| compound | symmetry | system | functional | remark | surface energy σ [J/m2] |
|---|---|---|---|---|---|
| RuCo2Ni2 | C2/m | (100) surface, 10.8 Å film | r2SCAN | doubtful: it includes the strain energy of another functional's geometry | 2.48 |
| WTiO4 | P21 | (001) facet, 15.2-Å-thick slab | HSE06 | doubtful: it includes the strain energy of another functional's geometry | 1.25 |
| LaYAgCu | F-43m | (110) surface, 5.1 Å film | PET-OMAD-S (machine-learned potential) | - | 0.78 |
| TiSiC2 | P3m1 | (11-20) facet, 9.7-Å-thick slab | LDA | doubtful: it includes the strain energy of another functional's geometry | 2.18 |
| TaZn8 | I4/mmm | (100) facet, 12.3-Å-thick slab | r²SCAN+SOC | doubtful: it includes the strain energy of another functional's geometry | 0.91 |
| Ca2RuGa3 | P63/mmc | (10-10) surface, 14.2 Å film | r2SCAN | - | 0.87 |
| La8AgCu2 | C2/m | (110) facet, 9.9-Å-thick slab | PBEsol | - | 0.97 |
| Mg2CdZnSe4 | I-42m | (100) surface, 8.9 Å film | HSE06 | - | 1.09 |
| Ba2SnBi2 | Immm | (001) facet, 5.1-Å-thick slab | PBEsol | - | 0.70 |
| BeZnSn2As4 | I-4 | (100) facet, 14.3-Å-thick slab | r²SCAN+SOC | doubtful: it includes the strain energy of another functional's geometry | 0.87 |
| CdZn4S3Te2 | Imm2 | (010) surface, 8.1 Å film | PBEsol | - | 0.35 |
| Ba2TeH2 | I4/mmm | (101) facet, 12.4-Å-thick slab | PBEsol | - | 0.54 |